Q: What does r²SCAN+rVV10 give for HfO₂:Ti (6.25 cat%) in the monoclinic P21/c phase (film constrained in plane to the (001) net of the polar phase, biaxially strained by +1%, own lowest-energy orientation, alloy modeled by one Hf₃₀Ti₂O₆₄ SQS)?
A: The average Bader charge per Ti atom is 2.35 e, the average Bader charge per Hf atom is 2.72 e and the average Bader charge per O atom is -1.35 e.

Task: estimate the RPBE//r²SCAN+rVV10 result for the etch step *HfCl2 + *O + HF(g) + H2O(g) → *HfCl2-F + *O-H + H2O(g) (HF splitting its H-F bond over HfCl2 and O, with H2O as the proton's relay) on monoclinic HfO₂(1̄11) chlorinated to 2.3 terminal and 6.9 bridging Cl per square nanometre (at a site where one Hf atom starts bonded to O at 1.98, O at 2.03, O at 2.06, O at 2.17, O at 2.31, Cl at 2.42, Cl at 2.73 Å, 1.31 nm² cell) (remark: not checked against measurements; a barrierless path may exist; a higher saddle may lie on the way; includes the strain of a crowded layer).
Answer: energy barrier from the adsorbed state 2.11 eV, transition-state energy vs. reactants at infinite separation 1.85 eV and reverse activation energy from the adsorbed products 0.10 eV